Calculated properties

Q: What does rev-vdW-DF2 give for AlCl₃ on Al-terminated D0₂₃-ZrAl₃(110)?
A: The ΔZPVE on adsorption is 0.01 eV, the net Bader charge of the adsorbate is -1.22 e, the adsorption-induced work function change at a coverage of one adsorbate per 1.47 nm² is 0.53 eV and the largest harmonic frequency of the adsorbed species is 451 cm-1.

Task: estimate the rev-vdW-DF2 result for an ordered monolayer of the thiol C11H22S (R-SH → RS* + ½ H2, R = undec-10-enyl) on clean Cu(100) (areal density 3.94 nm⁻², 1-molecule supercell) (remark: without the metal adatoms that real thiolates bind).
Answer: number of gauche defects in the chains 0 per cell, average number of bonds formed with the substrate 4 per molecule and mean bonding distance between sulfur in the molecule and copper in the surface 2.40 Å

Q: What does r2SCAN give for a Zn atom (with a share of the trapped electrons; neighbours O at 1.94, 1.94 and 2.37 Å; nearest metal Ga at 2.36 Å; 1.82 Å from the defect) at an O vacancy with one H 4.0 Å away (charge -1; as H on metal; the missing O was bonded to 2 Ga and 2 Zn; the metals nearest to the vacant site are Ga at 1.3 Å, Zn at 1.8 Å, Zn at 2.0 Å, Zn at 3.1 Å and Ga at 3.6 Å) in amorphous mixed oxide of indium, gallium and zinc in the atomic proportions 1:3:6 (remark: not checked against measurements; a learned potential made the glass; metals trap two of the electrons, and in HSE06 such forms are almost never as stable as charge +1; includes a lasting rearrangement of the glass; without the cell's charged background, about 0.2 eV higher per unit of positive charge; with the core hole its sign may differ)?
A: The initial-state Zn 1s binding energy relative to the average for zinc in the defect-free film is 0.92 eV and the initial-state Zn 1s core-level binding energy shift relative to the same atom in the defect-free structure is 0.56 eV.

Task: estimate the r2SCAN result for an extra Ir atom in amorphous Si4O5N2 (charge +3, mean over cells' lowest sites) (remark: a learned potential made the glass).
Answer: QTAIM charge of Ir 0.95 e and net magnetic moment (spin) 0.0 μ_B

Task: estimate the r2SCAN result for Cu substituting for Rh at the coincidence interface of RhAl(110) with O-terminated α-quartz SiO2(0001) (most stable site, one solute atom per 1.25 nm², matched at 10:6 surface cells, rotated by 0°, SiO2 strained by 0.9% and -1.1%) (remark: an idealized interface, with no sites tried inside the SiO2; the partner has distorted).
Answer: shortest Cu-Rh distance from the solute 2.56 Å, shortest Cu-Al distance from the solute 2.81 Å, shortest Cu-O distance from the solute 3.13 Å, Bader charge on the Cu solute atom 0.10 e and V_Voronoi of the Cu solute 16.6 Å^3

Q: What does B3LYP-D4/C-PCM give for aqueous Sn-O scission with HF₂⁻ as the etching species (SnF₃-OSn(OH)₃ cluster for SnO₂) (pathway with the entering group first bound to the metal, at 1 M etchant with 3 more explicit waters) (remark: this method missed its lab check; the metal has fewer neighbors than in many solids, so may react far more easily than its film; the metal may hold too few waters; ωB97M-V's barriers on metals are below measured ones; forms with a further bridge, which can be much lower, were left out)?
A: The G(top) − G(bottom) at 25 °C for the two points that set the ωB97M-V barrier is 85.5 kJ mol⁻¹.

Task: estimate the LDA on r²SCAN+rVV10 geometries result for a free-standing (1̄11) slab of monoclinic (P21/c) Hf₀.₅Zr₀.₅O₂ with 6 cation layers (Hf and Zr alternating plane by plane, bare surfaces, 2 Nd on Hf sites and 1 O vacancy per 44 Å² lateral cell, dopants in the middle layers) (remark: not checked against measurements).
Answer: E_sol(Nd), hexagonal Nd₂O₃ consumed, monoclinic HfO₂ released 0.739 eV per Nd and magnitude of the change in the vacuum-level step ΔE_vac due to doping 0.33 eV

Task: estimate the r²SCAN ΔSCF on r²SCAN+rVV10 geometries result for a C atom (in C4H10Ga; bonded to 3 H and C; one of 2 alike) of the adsorbed product of the step GaEt3 → GaEt2* + Et* on bare TiN(100) (coverage 0.86 per nm²) (remark: not checked against measurements; the product may have lower forms; the hole is probably overscreened in this small cell; a charge-transfer final state, so the main line may lie higher).
Answer: C 1s core-level shift vs. C bonded to 3 H and C in gaseous TEGa (adsorbate-free surface work function added) -2.01 eV and final-state (screening) part of the C 1s shift (relative to C bonded to 3 H and C in gaseous GaEt3, after adding the adsorbate-free surface's work function) -1.52 eV

Q: What does PBEsol give for polar orthorhombic ZrO₂ (space group Pca2_1) with 3.12% of the cations replaced by Sc and 1.56% of the anions replaced by H (zero pressure, one Zr₃₁ScO₆₃H SQS) (remark: not checked against measurements)?
A: The mean optical dielectric constant is 5.52.

Q: What does PBE0-D3(BJ)//ωB97X-D3(BJ) give for the gas-phase dissociative electron attachment e⁻ + ScCp2(SH) → ScCp(SH) + Cp⁻ (remark: not checked against measurements)?
A: The thermochemical threshold E_th(0 K) is 2.54 eV.

Q: What does HSE06 on r²SCAN geometries give for an In atom (bonded to 5 O; 3.14 Å from the defect) at an O vacancy holding one H (charge +1; as H on metal; the missing O was bonded to 2 In, 1 Ga and 1 Zn; nearest metals Ga at 1.8 Å, Zn at 2.3 Å, In at 2.6 Å, In at 2.9 Å and In at 3.1 Å) in amorphous mixed oxide of indium, gallium and zinc in the atomic proportions 3:1:1 (remark: such values missed their lab check, which had only other elements; a learned potential made the glass)?
A: The C_Q(¹¹⁵In) is 348 MHz.

Q: What does r²SCAN-D4//rev-vdW-DF2 give for the sublimation Al2(C8H15N2)2(Et)4(s) → Al2(C8H15N2)2(Et)4(g) (C8H15N2 has SMILES CCC(C)N=C1CCC[N-]1) (P21/c phase, molecular solid, 2 formula units in each primitive cell) (remark: the same calculation in rev-vdW-DF2 missed its lab check on differences between like compounds)?
A: The enthalpy change on sublimation at 298 K is 139.9 kJ mol⁻¹.